Pd-Bi compound Pd4Bi3 [I4/mmm]
functional: DFT-HSE06
N(E) within ~0.4 eV of EF: 0.285 states/eV per atom

Ag-Al compound Ag5Al7 [Pm], neutral missing Ag atom (site 3 of 4), 24-atom cell, Al-rich growth conditions
functional: DFT-PBEsol
formation energy E_f: 0.62 eV

Heusler HfCo2Ga, neutral missing Hf atom, 32-atom cell, μi = μi(pure element)
functional: DFT-PBEsol
formation energy E_f: 3.82 eV

Ga3AlPSb3 [P3m1]
functional: DFT-HSE06
theoretical direct band gap: 0.463 eV

K2MgH4Cr2O10 [P-1], substitutional Ta impurity at the Cr site, 1/6 substitution
functional: DFT-HSE06
theoretical largest energy gap near the Fermi level: 2.415 eV
theoretical energy separation between the highest filled and lowest empty states: 2.037 eV
total magnetization of the cell: 1 μ_B
max. atomic spin moment ms: 0.820 μ_B

Co-Pt-Ni compound CoPt2Ni3 [Cm]
functional: r2SCAN+rVV10
remark: doubtful: it includes the strain energy of another functional's geometry
formation energy: -0.07 eV per atom

Ag-Pd-Au-Sn compound Ag3PdAu2Sn8 [Pm]
functional: DFT-PBEsol
N(E) within ~0.4 eV of EF: 0.391 states/eV per atom
energy of mixing ΔE_mix (reference states: Pd2AuSn4 and Ag2AuSn4, both in space group R-3m): 3.704 meV/atom

Ta-Co compound TaCo5 [Cmmm], (100) face, 5.3 Å thick
functional: DFT-HSE06
N(E) within ~0.2 eV of EF: 0.332 states/eV per atom
spin polarization P close to the Fermi level: 25.86 %
max. atomic spin moment ms: 2.250 μ_B